Simulation summary

## P42/nmc ZrO₂ containing 6.25 cation% Gd, 3.12 cation% Ce and compensating vacancies on 1.56% of O sites, σ = 0, single SQS configuration, Zr₂₉Gd₂CeO₆₃
r2SCAN+rVV10 results
remark: not checked against measurements; 4f levels left out
computed energy band gap (counting any defect levels): 2.55 eV

## monoclinic (P21/c) Hf0.5Zr0.5O2 with In on 3.12% of the cation sites and Ta on 3.12% of the cation sites, stress-free, one quasi-random Hf15Zr15InTaO64 cell
r²SCAN results
remark: not checked against measurements
computed energy band gap (counting any defect levels): 4.08 eV

## defective CaTiO₃ in the perovskite structure with 1 O vacancy and 2 Ti-site Al per 8 f.u., energetically preferred among sampled configurations, mechanically free, P1 structure
DFT-LDA results
remark: not checked against measurements
computed energy band gap: 2.32 eV

## rutile-type TiO₂ with 2 substitutional Ga on the Ti sublattice and 1 vacancy on the O sublattice per 8-formula-unit cell, most energetically favorable configuration examined, (101) film epitaxially constrained to the MoO₂ lattice, symmetry P1
DFT-LDA results
remark: not checked against measurements; for one orientation of the dopants
computed energy band gap: 2.16 eV